First-principles data

[PBEsol on HSE06 geometries] rutile SnO2 [P42/mnm], F atom occupying an O lattice site next to a Ga atom occupying a Sn lattice site, charge +1, spin 1/2, about Cs symmetry, nucleus: Sn with 6 O at 2.01 to 2.20 Å, 2.2 Å from the atom with the most spin (remark: the isotropic part lacks core polarization): Fermi contact term of the ¹¹⁹Sn hyperfine interaction = 125 MHz, anisotropic ¹¹⁹Sn hyperfine coupling constant b (A∥ = a + 2b) = 3.16 MHz